Q: What does r²SCAN give for ZrTa2B4 [#71]?
A: The formation enthalpy is -0.93 eV atom⁻¹.

Q: What does r²SCAN give for BaYPt10 [#47]?
A: The formation enthalpy is -0.65 eV atom⁻¹.

Task: estimate the r²SCAN result for YAg2Al2 [#129].
Answer: formation enthalpy -0.34 eV atom⁻¹

Task: estimate the r2SCAN+U result for NaBaCr2F9 [#14].
Answer: formation enthalpy -3.37 eV atom⁻¹

Q: What does r2SCAN+rVV10 give for Sr5Cd2Sb5F [#63]?
A: The formation enthalpy is -1.40 eV atom⁻¹.

Q: What does r²SCAN give for Ca2ThH8 [#71]?
A: The formation enthalpy is -0.64 eV atom⁻¹.

Task: estimate the r²SCAN result for Pd2PtCu [#65].
Answer: formation enthalpy -0.10 eV atom⁻¹

Task: estimate the r²SCAN result for Sc3FeSi3 [C2/m].
Answer: formation enthalpy -0.76 eV atom⁻¹

Q: What does r²SCAN give for ScNi4Ga8 [#139]?
A: The formation enthalpy is -0.42 eV atom⁻¹.

Task: estimate the r2SCAN+U result for Rb2UI5Cl [#107].
Answer: formation enthalpy -1.53 eV atom⁻¹

Task: estimate the r²SCAN result for Y2Cu2Au [#127].
Answer: formation enthalpy -0.45 eV atom⁻¹

Q: What does r2SCAN+rVV10 give for MoBr6 [R-3]?
A: The formation enthalpy is -0.50 eV atom⁻¹.